Simulation summary

## orthorhombic disilicon dinitride oxide [Cmc21], element: Si, hole: whole
DFT (r2SCAN) results
distance of the first peak above the first inflection: 0.5 eV